Computed values

DFT (PBEsol) gives the (100) surface of Li2RaSnSe4 [I-42m] (10.7 Å film) a surface energy of 0.39 J m-2.
r2SCAN meta-GGA gives Bi2Br2Ca2SeTe3 [Cm] an atomic volume of 35.5 Å³ per atom.
TASK gives GaTi3 [Pm-3n] a density of states within about 0.4 eV of the Fermi energy of 1.159 states/eV per atom.
r2SCAN meta-GGA gives Mn5Fe3 [Cmmm] (remark: doubtful: the cell may not be fully relaxed) a lattice parameter a of 7.173 Å, a lattice constant b of 7.479 Å and a c lattice constant of 3.589 Å.
DFT-LDA gives a (010)-oriented surface of Ge3Mo2Si [Cm] (film 4.9 angstroms in thickness) (remark: doubtful: it includes the strain energy of another functional's geometry) a surface energy of 2.28 J m-2.
DFT-LDA gives a (100)-oriented surface of HNa2PZn [P21/m] (film 12.0 angstroms in thickness) a conduction band minimum below the vacuum level of 0.76 eV.
PBEsol+DMFT predicts that GeSi5V3 [C2] has a computed energy band gap of 0.00 eV.
r2SCAN meta-GGA gives As replacing Si (site 1 of 2) in AgCaLaSi3 [Fmmm] (1 in every 12 substituted) a density of states within about 0.4 eV of the Fermi energy of 0.360 states/eV per atom.
r2SCAN meta-GGA gives a 2D slab of 4Hb-S2Ta (3L) a density of states within about 0.2 eV of the Fermi energy of 0.532 states/eV per atom.
HSE06 hybrid DFT predicts that a neutral vacant Ti site in CuRhTi [I4mm] (periodic cell with 27 atoms) has a density of states within about 0.4 eV of the Fermi energy of 0.340 states/eV per atom.
r2SCAN+rVV10 predicts that Al2GeNi5 [C2/m] (remark: doubtful: the average over energy may be far from the value at the Fermi level itself, and can even change the other way) has a density of states within about 0.4 eV of the Fermi energy of 0.552 states/eV per atom.
r2SCAN+D3(BJ) gives neutral interstitial H in S3SeW2 [P3m1] (periodic cell with 24 atoms) a largest atomic shift in the host crystal of 0.095 Å.